Calculated properties

Calculations on the transition state of the gas-phase ligand exchange Ir(Me-amd)(CO)2 + Al(CH3)3 → Ir(CH3)(CO)2 + Al(Me-amd)(CH3)2 (singlet path, step 1 of 2; Me-amd: N,N'-dimethylacetamidinate) with ωB97X-D3(BJ) yield an Al-N bond distance (bond that forms during the reaction) of 1.99 Å and a Mayer bond order of the new Al–N bond made by the reaction of 0.50. Calculations on the product complex of the gas-phase ligand exchange Sb(N(CH3)2)3 + Al(CH3)3 → Sb(N(CH3)2)2(CH3) + Al(N(CH3)2)(CH3)2 (singlet) with ωB97X-D3(BJ) yield an Al-N bond distance (bond that forms during the reaction) of 1.87 Å and a Mayer bond order of the new Al–N bond made by the reaction of 0.75. With ωB97X-D3(BJ), we obtain for the reactant complex of the gas-phase ligand exchange Sb(N(CH3)2)3 + AlCl3 → Sb(N(CH3)2)2Cl + Al(N(CH3)2)Cl2 (singlet) an Al-N bond distance (bond that forms during the reaction) of 1.95 Å and a Mayer bond order of the new Al–N bond made by the reaction of 0.65. With ωB97X-V, we obtain for the transition state of the gas-phase ligand exchange Mo((CH3)3CN)2(N(CH3)2)2 + AlH3 → MoH((CH3)3CN)2(N(CH3)2) + AlH2(N(CH3)2) (singlet path, step 2 of 2) an Al-N bond distance (bond that forms during the reaction) of 1.88 Å and a Mayer bond order of the new Al–N bond made by the reaction of 0.75.